Computed values

At the DFT (PBEsol) level, tetragonal AgIr2Cu (space group P4/mmm) shows a Debye temperature ΘD from the average sound velocity of 272.7 K.
At the DFT (PBEsol) level, trigonal SrSn2Te3 (space group P-3m1) shows a Debye temperature ΘD from the average sound velocity of 211.7 K.
At the DFT (PBEsol) level, monoclinic SrLaAgSe3 (space group C2/m) shows a Debye temperature ΘD from the average sound velocity of 220.2 K.
At the revPBE0 level, orthorhombic LaAuO3 (space group Ama2) shows a Debye temperature ΘD from the average sound velocity of 330.2 K.
At the DFT (PBEsol) level, monoclinic lanthanum aluminum oxide (LaAlO3) (space group P21/m) shows a Debye temperature ΘD from the average sound velocity of 473.7 K.
At the hybrid DFT (HSE06) level, Ta2Al3Si (space group Fmmm) shows a Debye temperature ΘD from the average sound velocity of 318.3 K.
At the DFT (PBEsol) level, BeTlAlSe4 (space group I-4) shows a Debye temperature ΘD from the average sound velocity of 234.2 K.
At the DFT (PBEsol) level, Ta2TiVSi4 (space group Pmm2) shows a Debye temperature ΘD from the average sound velocity of 392.0 K.
According to DFT (PBEsol), NaZn2AlTe4 (space group I-42m) has a Debye temperature ΘD from the average sound velocity of 167.9 K.
At the DFT (PBEsol) level, hexagonal YNiAs (space group P63/mmc) shows a Debye temperature ΘD from the average sound velocity of 366.7 K.
According to DFT (PBEsol), rhombohedral Cs3Ag3P2 (space group R-3m) has a Debye temperature ΘD from the average sound velocity of 134.3 K.
At the DFT (r2SCAN) level, tetragonal WSi (space group P4/nmm) shows a Debye temperature ΘD from the average sound velocity of 511.1 K.